BaSrRu2O6 in Imm2, +1% (001) biaxial strain
functional: PBE
distance from barium to the furthest atom in its first coordination sphere: 3.005 angstrom
out-of-plane strain normal to (001): -0.825 %